Computed values

At the PET-OMat-S (machine-learned potential) level, the (010) surface plane of monoclinic TaNi4Ga (space group C2/m) (d_slab = 7.8 Å) shows a specific surface energy of 2.16 J m⁻².

At the PBEsol+D3(BJ) level, the (100) surface plane of orthorhombic RbCu2I3 (space group Pnma) (d_slab = 13.9 Å) (remark: doubtful: it includes the strain energy of another functional's geometry) shows a specific surface energy of 0.20 J m⁻².

At the SevenNet-0 (machine-learned potential) level, the (10-10) surface plane of hexagonal Sc3NiGa3Ge2 (space group P-62m) (d_slab = 11.4 Å) shows a specific surface energy of 0.98 J m⁻².

At the PBEsol level, the (100) surface plane of orthorhombic Ta2Ru5As (space group Pbam) (d_slab = 10.8 Å) shows a specific surface energy of 2.90 J m⁻².

At the LDA level, the (100) surface plane of tetragonal HfCuGe2 (space group P4/nmm) (d_slab = 3.8 Å) (remark: doubtful: it includes the strain energy of another functional's geometry) shows a specific surface energy of 1.66 J m⁻².

According to HSE06, the (311) surface of L12 Pd3Sn (space group Pm-3m) (4.8 Å film) (remark: doubtful: it includes the strain energy of another functional's geometry) has a specific surface energy of 1.40 J m⁻².

According to PET-OMAD-S (machine-learned potential), the (010) surface plane of orthorhombic ScCuGa2 (space group Cmcm) (d_slab = 9.6 Å) has a specific surface energy of 1.22 J m⁻².

At the r2SCAN level, the (110) surface plane of tetragonal LaSc2Al3 (space group P4/mmm) (d_slab = 12.2 Å) shows a specific surface energy of 1.16 J m⁻².

At the HSE06 level, the (110) surface plane of tetragonal HfTiMoPd (space group P4mm) (d_slab = 4.6 Å) (remark: doubtful: it includes the strain energy of another functional's geometry) shows a specific surface energy of 2.09 J m⁻².

According to HSE06, the (110) surface plane of tetragonal Mg3Ir2Ag (space group P4/mmm) (d_slab = 4.5 Å) (remark: doubtful: it includes the strain energy of another functional's geometry) has a specific surface energy of 1.46 J m⁻².

At the r2SCAN level, the (100) surface plane of tetragonal V5GaAl2 (space group I4/mmm) (d_slab = 3.7 Å) shows a specific surface energy of 2.14 J m⁻².

According to HSE06, the (10-11) surface plane of rhombohedral Ta2W3Mo2 (space group R-3m) (d_slab = 11.4 Å) (remark: doubtful: it includes the strain energy of another functional's geometry) has a specific surface energy of 3.68 J m⁻².

At the vdW-DF3-opt1 level, the (110) surface plane of tetragonal Sc3Zn2Ga (space group P4/mmm) (d_slab = 9.3 Å) (remark: doubtful: it includes the strain energy of another functional's geometry) shows a specific surface energy of 1.50 J m⁻².

At the PET-OMat-S (machine-learned potential) level, the (100) surface of ScHfSn (space group P4/nmm) (6.3 Å film) shows a specific surface energy of 1.45 J m⁻².

According to PBEsol, the (11-20) surface of Ag6InAl (space group R-3) (7.6 Å film) has a specific surface energy of 0.99 J m⁻².

According to r2SCAN, the (010) surface of Au6CuAl2 (space group Fmmm) (11.2 Å film) has a specific surface energy of 0.78 J m⁻².

According to HSE06, the (11-20) surface plane of rhombohedral SrNiH6 (space group R-3m) (d_slab = 9.3 Å) has a specific surface energy of 0.56 J m⁻².

According to HSEsol, the (110) surface plane of tetragonal Fe3PtNi2 (space group P4/mmm) (d_slab = 7.3 Å) (remark: doubtful: it includes the strain energy of another functional's geometry) has a specific surface energy of 2.38 J m⁻².

At the PET-MAD-S 1.6 (machine-learned potential) level, the (101) surface plane of tetragonal ScZr4Cu (space group P4/mmm) (d_slab = 12.3 Å) shows a specific surface energy of 1.81 J m⁻².

At the HSE06 level, the (100) surface plane of orthorhombic LaSeCl (space group Pnma) (d_slab = 15.0 Å) shows a specific surface energy of 0.66 J m⁻².

At the HSE06 level, the (110) surface plane of tetragonal Y5Ir4Ni (space group P4/mmm) (d_slab = 4.7 Å) (remark: doubtful: it includes the strain energy of another functional's geometry) shows a specific surface energy of 1.23 J m⁻².

At the HSE06 level, the (001) surface of NiCu2Sn4 (space group C2/m) (5.1 Å film) (remark: doubtful: it includes the strain energy of another functional's geometry) shows a specific surface energy of 0.64 J m⁻².

According to HSE06, the (010) surface of GeSiN2O (space group Cc) (8.5 Å film) has a specific surface energy of 1.99 J m⁻².

According to HSE06, the (100) surface of Na2MgSnSe4 (space group I-4) (13.8 Å film) (remark: doubtful: it includes the strain energy of another functional's geometry) has a specific surface energy of 0.31 J m⁻².